Zr4GaSnN2 (#187) was studied in DFT (r2SCAN) (remark: metallic, and in good metals electrons carry most of the heat), where its Wiedemann–Franz electronic thermal conductivity at room temperature equals 23 W m-1 K-1, its B/G equals 1.74, its longitudinal sound velocity equals 6.10 km/s, its speed of sound (transverse waves) equals 3.48 km/s, its mean sound velocity vm equals 3.87 km/s, its θ_Debye equals 451 K and its κ_min equals 1.1 W m-1 K-1.
Within DFT (r2SCAN), Cs2Li2CeO4 (#12) is found to have a ⟨V_Bader⟩(Cs) of 30.4 Å3, a ⟨V_Bader⟩(Li) of 3.0 Å3, a ⟨V_Bader⟩(Ce) of 16.1 Å3 and a ⟨V_Bader⟩(O) of 16.9 Å3.
Cs2KYCl6 (#14) was studied in r2SCAN+rVV10, where its electron density-of-states effective mass equals 3.3 m_0, its conduction-band effective DOS at room temperature equals 1.5e+20 cm^-3, its energy separation to the next conduction band equals 0.00 eV, its effective mass (holes) equals 12 m_0, its density of states effective mass of holes equals 15 m_0 and its 300 K effective density of valence-band states NV equals 1.4e+21 cm^-3.
Within hybrid DFT (HSE06), Ba4PdRe2O12 (C2/m) is found to have a theoretical direct band gap of 2.51 eV, a theoretical band-gap energy (incl. SOC) of 2.44 eV and a theoretical minimum direct band gap with spin-orbit coupling of 2.44 eV.
Within DFT (r2SCAN), Hf3Ti2Ge3 (P63/mcm) is found to have a g(EF) of 0.43 per eV per atom.
ordered SrAg2In0.5Al1.5 (#115) was studied in DFT (r2SCAN), where its 4d-projected electron count per Ag site in the occupied bands equals 9.8, its silver 4d band centre (filled states only, Fermi level at zero) equals -5.37 eV, its 5s-projected electron count per In site in the occupied bands equals 1.3, its indium 5s band centre (filled states only, Fermi level at zero) equals -5.58 eV, its 5p-projected electron count per In site in the occupied bands equals 2.5 and its indium 5p band centre (filled states only, Fermi level at zero) equals -2.52 eV.
Na2ZnSi2S6 (Cc) was studied in DFT (r2SCAN), where its formation enthalpy equals -1.05 eV per atom.
Ba2SrB2S6 (#12) was studied in r2SCAN+rVV10, where its electron density-of-states effective mass equals 0.82 m_0, its conduction-band effective DOS at room temperature equals 1.9e+19 cm^-3, its energy separation to the next conduction band equals 0.95 eV, its effective mass (holes) equals 0.94 m_0, its density of states effective mass of holes equals 2.0 m_0 and its 300 K effective density of valence-band states NV equals 7.2e+19 cm^-3.
Within r2SCAN+rVV10, the 119Sn Mössbauer parameters of AgInSnSe4 (#74) is found to have a Sn Mössbauer isomer shift with respect to CaSnO3 or SnO2 of 1.48 mm/s, an electric quadrupole splitting at the tin nucleus of 0.30 mm/s, an electric field gradient Vzz at Sn of -3.53 ×10²¹ V/m² and a quadrupole asymmetry parameter for tin of 0.42.
Within r2SCAN+rVV10, GaSe2 (#2) is found to have an electron effective mass of 0.50 m_0.
Sc3CSb (#63) was studied in DFT (r2SCAN), where its N(EF) with SOC equals 0.67 per eV per atom.
CaPd2Sb (Pnma) was studied in DFT (r2SCAN), where its free-carrier plasma energy without interband screening equals 2.48 eV, its minimum Drude plasma frequency over polarization directions equals 1.96 eV, its lowest plasmon energy ħω_pl equals 11.86 eV, its solar absorptivity of the opaque material equals 52 %, its luminous transmittance of a 10 nm thick film equals 25 % and its width of the photon-energy range with hyperbolic dispersion equals 0.00 eV.
C11H17NO5 (#4) was studied in r2SCAN+rVV10, where its energy offset between the first and second valence bands equals 0.00 eV.
Within r2SCAN+rVV10, Sb2C4O5F12 (#15) is found to have an electric field gradient Vzz at Sb of -12.2 ×10²¹ V/m², a quadrupole asymmetry parameter for antimony of 0.34, a Sb quadrupolar coupling magnitude of 160 MHz and a highest pure quadrupole resonance frequency of antimony of 47.1 MHz.
Within r2SCAN+rVV10, SrCa2Zn2Si2 (#166) is found to have a volume of 26.0 Å³/atom.
Within DFT (r2SCAN), Mn3Si2Se6 (#163) is found to have an E_hull of 9 meV per atom, an energy of cohesion of 3.83 eV per atom and a D_calc of 4.67 g/cm^3.